| Formula | Case | Method | Remark | log10 of the reactive sticking probability at 300 °C, assuming no blocking by the layer |
|---|---|---|---|---|
| reaction Rh(C2H4)2(acac)* → Rh(CH3C(O)CHC(CH2)O)(C2H4)2* + H* on Rh(211) precovered with 11.2 H per nm² | 1.78 nm² cell, acac: acetylacetonate | harmonic transition-state theory on rev-vdW-DF2 | this method missed its lab check on clean surfaces' barriers; any barrier to entering the layer is left out; may be too fast, as any rise to the separated fragments isn't counted | 0.0 |
| the reaction Si2H6* → SiH3SiH2* + H* on Mo(321) precovered with 6.3 I per nm² | 1.11 nm² cell | harmonic transition-state theory on r2SCAN+rVV10//rev-vdW-DF2 | the same calculation in rev-vdW-DF2 missed its lab check on clean surfaces' barriers; the layer rearranges into a higher form than its reference, and a lower one may exist; the saddle is mainly another motion than the bond's breaking | 0.0 |
| the reaction Ru(CH2CHCHCH2)(PhEt)* → Ru(cyclo[C(CH2CH2)CHCHCHCHCH])(CH2CHCHCH2)* + H* on Ru(10-15) precovered with 1.2 PhEt per nm² | 1.69 nm² cell, PhEt: ethylbenzene | harmonic transition-state theory on optB88-vdW//rev-vdW-DF2 | the same calculation in rev-vdW-DF2 missed its lab check on clean surfaces' barriers; the barrier may be too high, as the path starts above the reactants' lowest state; may be too fast, as any rise to the separated fragments isn't counted | 0.0 |
| the reaction (CH3)3CNH2* → CH3C(CH2)(CH3)NH2* + H* on Ir(111) precovered with 1.9 hfac per nm² | 1.61 nm² cell, hfac: hexafluoroacetylacetonate | harmonic transition-state theory on r2SCAN+rVV10//rev-vdW-DF2 | the same calculation in rev-vdW-DF2 missed its lab check on clean surfaces' barriers; any barrier to entering the layer is left out; may be too fast, as any rise to the separated fragments isn't counted | 0.0 |